Computed values

Calculations on the reaction Mo(CH2CHCH2)(Cp)* → Mo(CH2CHCH2)* + (Cp)* on Mo(110) with RPBE//rev-vdW-DF2 (remark: close to its periodic image, so may depend on the cell's size; DFT didn't follow the whole path) yield an intrinsic activation energy of the surface step, from the adsorbed reactant of 1.38 eV.
With optB88-vdW//rev-vdW-DF2, we obtain for CH2CHCHCH2O(ads) → CH2CHCHCH2(ads) + O(ads) on the Ru(10-15) surface (remark: the same calculation in rev-vdW-DF2 missed its lab check) an intrinsic activation energy of the surface step, from the adsorbed reactant of 0.79 eV.
Calculations on H-precovered Rh(111) (13.9 × 10¹⁴ H cm⁻²): H2* → 2 H* (slab cell with a surface area of 1.01 nm²) with rev-vdW-DF2 (remark: this method missed its lab check on clean surfaces' barriers; the saddle is mainly another motion than the bond's breaking) yield an intrinsic activation energy of the surface step, from the adsorbed reactant of 0.00 eV, an ETS − E(separately adsorbed products) of 0.75 eV, an apparent activation barrier, referenced to the gas-phase reactant of -0.19 eV and a transition-state energy relative to that on the clean surface, both referenced to the gas phase of 0.25 eV.
With RPBE//rev-vdW-DF2, we obtain for Ir(CH3C(O)CC(CH3)O)(acac)(ads) → Ir(acac)(ads) + CH3C(O)CC(CH3)O(ads) on Ir(211) (acac: acetylacetonate) an intrinsic activation energy of the surface step, from the adsorbed reactant of 1.04 eV.
With r2SCAN+rVV10//rev-vdW-DF2, we obtain for the reaction SiH2SiH2* → 2 SiH2* on Si-terminated C49-TiSi2(021) (axes a < c < b) (remark: the same calculation in rev-vdW-DF2 missed its lab check; the saddle has no imaginary mode on a rigid slab; an earlier saddle may be higher) an intrinsic activation energy of the surface step, from the adsorbed reactant of 0.87 eV.
Calculations on *CH3CCHC(CH3)O → *CH3CCHCCH3 + *O on RuAl(100) (Al-terminated) with r2SCAN+rVV10//rev-vdW-DF2 (remark: the same calculation in rev-vdW-DF2 missed its lab check) yield an intrinsic activation energy of the surface step, from the adsorbed reactant of 0.55 eV.